Task: estimate the CCSD(T)//PBE0-D3(BJ) result for the gas-phase reaction Zr(OMe)3(OEt) → Zr(OMe)2(OEt) + OMe (remark: not checked against measurements).
Answer: bond strength as the dissociation enthalpy at T = 298 K 472.2 kJ/mol

Task: estimate the r2SCAN+rVV10 result for Mn(EtCp)2 adsorbed on α-cristobalite SiO2(101) with 4.9 single silanols per nm² (coverage 0.61 per nm², intact) (remark: this method missed its lab check).
Answer: adsorbate binding energy E_b (more negative = stronger binding) -1.02 eV

Q: What does r²SCAN give for B on Si's site in diamond cubic Si (Fd-3m) (charge -1, Td symmetry, atom: the defect's B, with 4 Si as neighbours)?
A: The Einstein frequency along the stiffest axis (all other atoms fixed) is 565 cm^-1, the second-highest vibrational wavenumber from the single-atom partial Hessian (all other atoms frozen) is 565 cm^-1 and the Einstein-oscillator wavenumber ν̃_E for one atom vibrating along its axis of smallest force constant in an otherwise rigid lattice is 559 cm^-1.

Task: estimate the HSE06 (relaxed in HSE06) result for substitutional Cl at the O site in a-InGaZnO with In:Ga:Zn = 4:2:3 (relative to half a molecule each of Cl2 and O2, electron chemical potential at the CBM, O site originally bonded to In at 2.10, 2.11 and 2.18 Å) (remark: a learned potential made the glass; not checked against measurements; one site in one model; may include the glass's own relaxation; includes a lasting rearrangement of the glass).
Answer: defect formation energy E^f[X^q] for q = -1 3.51 eV

Q: What does HSE06 on r2SCAN geometries give for a Zn atom (bonded to 5 O; 2.89 Å from the defect) at interstitial H (charge +1; as a hydroxyl; nearest metals In at 2.4 Å, Zn at 2.5 Å, In at 2.6 Å, Zn at 2.9 Å and In at 3.2 Å) in amorphous In-Zn mixed oxide with a molar In-to-Zn ratio of 5:1 (remark: such values missed their lab check; a learned potential made the glass)?
A: The nuclear quadrupole coupling constant C_Q of ⁶⁷Zn is 16.3 MHz.

Task: estimate the ωB97M-V//ωB97X-D3(BJ) result for the gas-phase dissociative ionization e⁻ + ZrF4(NMe3) → ZrF3(NMe3) + F⁺ + 2 e⁻ (remark: not checked against measurements).
Answer: E_th (thermochemical, 0 K) 24.23 eV

Task: estimate the HSE06 result for missing O atom with H added, near the boundary of amorphous HfO2 on amorphous InGaZnO4 (1.0 Å deep in a-InGaZnO4, measured from interface 1) (remark: one site in one model; the passivant doesn't stay bonded at the defect; its depth differs with its charge).
Answer: net spin polarization N↑ − N↓ in charge state +1 0.00 μ_B, nearest-neighbor distance of the H atom, to O, charge state +1 0.983 Å and IAO-based partial atomic charge on H at total charge +1 0.39 e

Task: estimate the ωB97X-D3(BJ) result for gaseous HOCO⁺ (singlet, cation of: hydroxyformyl radical).
Answer: d(O-H) 0.987 Å, shortest carbon–oxygen bond length 1.121 Å and largest bond distance r(C–O) 1.222 Å

Task: estimate the HSE06 on r2SCAN geometries result for an O atom (bonded to 2 In and 1 Ga; 3.17 Å from the defect) at interstitial H (charge +1; as a hydroxyl; nearest metals Zn at 2.5 Å, In at 2.7 Å, Zn at 2.8 Å, Ga at 3.0 Å and Zn at 3.0 Å) in In-Ga-Zn oxide (amorphous, 1:3:2 metal atomic ratio) (remark: such values missed their lab check; a learned potential made the glass).
Answer: C_Q(¹⁷O) 4.33 MHz

Task: estimate the HSE06 result for a substitutional erbium impurity at the zirconium site (Er_Zr) in zirconium(IV) oxide (Pca2_1) (remark: not checked against measurements).
Answer: highest stable charge state 1 e and minimum stable charge state -1 e

Q: What does DD-r2SCAN give for a vacancy of N in BN (F-43m) (in its lowest form at each charge) (remark: not checked against measurements)?
A: The lowest eigenvalue of the elastic dipole tensor in charge state 0 (positive for lattice expansion) is -8.7 eV, the middle principal value of the elastic dipole tensor P_ij at q = 0 (positive = expands the crystal) is -8.7 eV and the elastic dipole tensor, max. principal value (q = 0, > 0 for expansion) is 8.0 eV.

Task: estimate the RPBE at r2SCAN's lattice result for a substitutional silicon impurity at the gallium site (Si_Ga) in wurtzite gallium mononitride (charge +1, C3v symmetry, local vibrational mode: the 2nd highest of 5, mostly of atoms other than the defect's Si) (remark: may lie within the host's longitudinal optical band).
Answer: harmonic frequency ω 766 cm^-1

Q: What does r2SCAN ΔSCF give for the O atom (of those within 4 Å) whose 1s level changes most at an O vacancy (charge +2) in amorphous In-Zn mixed oxide with a molar In-to-Zn ratio of 1:3 (remark: not checked against measurements; a learned potential made the glass; without the cell's charged background, about 0.2 eV higher per unit of positive charge; some sites include a lasting rearrangement of the glass)?
A: The O 1s ⟨ΔE_b⟩ over 16 sites (zero at the mean O binding energy of the film without defects) is 0.22 eV, the lowest of 16 site-resolved oxygen 1s binding-energy shifts, with the oxygen mean in the defect-free film taken as zero is -0.57 eV, the highest of 16 site-resolved oxygen 1s binding-energy shifts, with the oxygen mean in the defect-free film taken as zero is 0.84 eV, the average O 1s BE shift for the 4 sites with 2 In and 2 Zn nearest neighbors (vs. the O mean in the defect-free film) is 0.21 eV, the average O 1s BE shift for the 6 sites with 1 In and 3 Zn nearest neighbors (vs. the O mean in the defect-free film) is 0.33 eV and the mean O 1s binding energy of the 3 sites bound to 4 Zn minus that of all O atoms in the defect-free film is 0.32 eV.

Task: estimate the r2SCAN + transition-state theory with r2SCAN vibrations result for the Si vacancy on Ni/Si-terminated fluorite NiSi2(110) (ideal bulk-truncated surface) (remark: this method missed its lab check on pure metals' adatoms; this ideal face wouldn't be stable in equilibrium).
Answer: log10 of the defect diffusivity along [-110] in cm²/s at 300 °C -11.2

Task: estimate the r²SCAN result for a substitutional zirconium impurity at the silicon site (Zr_Si) in β-trisilicon tetranitride.
Answer: d_NN(Zr–N) at q = -4 1.91 Å and Δr(Zr) from the lattice site, q = -4 0.75 Å

Q: What does r2SCAN+rVV10 give for Ce-substituted Hf0.5Zr0.5O2 with the tetragonal P42/nmc structure and an Ce cation fraction of 12.5% (coherent with the (001) plane of the polar phase at 0% biaxial strain, in its own most stable orientation, one SQS supercell (Hf14Zr14Ce4O64)) (remark: not checked against measurements)?
A: The pseudocubic lattice parameter, shortest axis is 5.093 Å, the pseudocubic lattice parameter b_pc, with a_pc ≤ b_pc ≤ c_pc is 5.108 Å and the pseudocubic long-axis length is 5.289 Å.

Q: What does RPBE//rev-vdW-DF2 give for Ru(C2H4)Cl3(ads) on RuAl(100) with Al termination (remark: the same calculation in rev-vdW-DF2 missed its lab check; the program warned about an electronic state)?
A: The formation energy referenced to solid Ru and gas-phase CH4, HCl and H2 is -1.27 eV.

Q: What does ωB97X-D3(BJ) give for gaseous CMe2⁻ (doublet, anion of: dimethylcarbon)?
A: The E_ZPE is 2.014 eV.

Q: What does rev-vdW-DF2//r2SCAN+rVV10 give for the reaction O-H* + Hf(NMe2)4 → O-Hf(NMe2)3* + HNMe2 (Hf(NMe2)4 = tetrakis(dimethylamido)hafnium) at a full inhibitor layer of butanethiol (bound by BuSH + OH* → C4H9S* + H2O; 5.2 per nm²), less one molecule per cell, on amorphous InGaZnO4 with 6.9 OH per nm² (1.16 nm² cell) (remark: not checked against measurements; a surface atom is drawn up, over an unknown barrier; one patch of a glass that a learned potential made; the slab has a lower form)?
A: The reaction energy with the products still adsorbed, referenced to the separated reactants is 0.33 eV and the ΔE_r for non-interacting reactants going to non-interacting products is 0.04 eV.

Task: estimate the RPBE on rescaled r2SCAN geometries result for a free-standing 1.71 nm diameter [100] nanowire of NiAl (Pm-3m) (56 atoms per repeat, as Al28Ni28, 300 K, current along the wire) (remark: not checked against measurements).
Answer: ballistic conductance G_b 23.7 G₀, ballistic conductance per unit cross-sectional area 0.772 ×10¹⁵ S/m², ratio of ballistic conductance per cross-sectional area to that of the bulk 0.799 and electrical conductivity normalized to the bulk value for the same constant relaxation time 0.432

Task: estimate the r²SCAN result for Cl on O's site in amorphous In-Zn oxide (In:Zn = 1:2) (charge -1, as a chloride ion, with two electrons trapped near it, with Cl bonded to Zn at 2.27 Å, Zn at 2.50 Å, In at 2.92 Å) (remark: a learned potential made the glass; the ion has left its site, so it's more like an interstitial near a neutral vacancy; in a larger cell the conduction band may take its electrons).
Answer: highest defect-mode frequency in the harmonic, fixed-host approximation 284 cm^-1 and net charge on that Cl (Bader partitioning) -0.69 e

Task: estimate the PBEsol result for V_Si on the Si/Ti-terminated (110) surface of FeB-type TiSi (ideal bulk-truncated surface) (remark: the same calculation in r2SCAN missed its lab check on pure metals' adatoms; a lower path may exist; uses lower magnetic states in which it wasn't relaxed; another, rearranged cut of this plane is lower; this ideal face wouldn't be stable in equilibrium; the path runs obliquely to this direction).
Answer: migration barrier along [001] 1.69 eV, activation energy for diffusion along [001] (formation + migration), stoichiometric crystal at 300 °C 3.41 eV, migration barrier across [001] 1.69 eV and E_f + E_m, diffusion ⊥ [001], stoichiometric, 300 °C 3.41 eV

Q: What does RPBE on r2SCAN geometries give for an extra Na atom in amorphous Ta50N32O18 (relaxed from the largest voids, mean over sites) (remark: not checked against measurements; a learned potential made the glass; the glass settled further at some sites)?
A: The E_sol (ref. bulk Na) is -0.50 eV.

Task: estimate the HSE06 result for a single vacancy adjacent to a substitutional arsenic dopant (V_C–As_C) in cubic diamond (carbon) (charge 0, spin 1/2, about C2h symmetry, nucleus: C with 4 C at 1.54 to 1.56 Å, 1.54 Å from the atom with the most spin, mean of 4 alike).
Answer: isotropic ¹³C hyperfine coupling constant -6.00 MHz, dipolar ¹³C hyperfine coupling constant T (A∥ = a_iso + 2T) 0.69 MHz, spin-up minus spin-down electron count in the atom's Voronoi cell 0.000 electrons, l = 0 projected spin population in the atom's PAW sphere -0.001 electrons and integrated p spin density inside the atomic PAW sphere -0.002 electrons